{"compound": "SrAu₂Si₂", "space_group": "#139", "system": "dilute Co dopant", "method": "r2SCAN meta-GGA", "remark": "it replaces Au", "heat of solution at saturation [eV]": 1.36, "change of volume [Å³ per solute atom]": -7.5, "solute moment [μB]": 1.5}
{"compound": "C11b moly disilicide", "system": "dilute Ba dopant", "method": "r2SCAN meta-GGA", "remark": "it replaces Si", "heat of solution at saturation [eV]": 7.14, "change of volume [Å³ per solute atom]": 20.6}
{"compound": "LaRh₃Si₂", "space_group": "#74", "system": "dilute As dopant", "method": "r2SCAN meta-GGA", "remark": "it replaces Si", "heat of solution at saturation [eV]": 0.33, "change of volume [Å³ per solute atom]": 3.2}
{"compound": "In₃Te₄", "space_group": "#166", "system": "dilute Pt dopant", "method": "r2SCAN+rVV10", "remark": "it replaces In", "heat of solution at saturation [eV]": 0.62, "change of volume [Å³ per solute atom]": -2.3}
{"compound": "Zr₃Ti₂Ga₃", "space_group": "#193", "system": "dilute Nb dopant", "method": "r2SCAN meta-GGA", "remark": "it replaces Ti", "heat of solution at saturation [eV]": 0.09, "change of volume [Å³ per solute atom]": 0.3}
{"compound": "Ti₂GeSi₃", "space_group": "#59", "system": "dilute Sb dopant", "method": "r2SCAN meta-GGA", "remark": "it replaces Si", "heat of solution at saturation [eV]": 1.39, "change of volume [Å³ per solute atom]": 11.0}
{"compound": "Ta₃S₂", "space_group": "#39", "system": "dilute sulfur-site boron", "method": "r2SCAN meta-GGA", "heat of solution at saturation [eV]": 3.72, "change of volume [Å³ per solute atom]": -3.0}
{"compound": "Sn₃Ge", "space_group": "#115", "system": "dilute Ti dopant", "method": "r2SCAN meta-GGA", "remark": "it replaces Sn", "heat of solution at saturation [eV]": 2.48, "change of volume [Å³ per solute atom]": -9.0}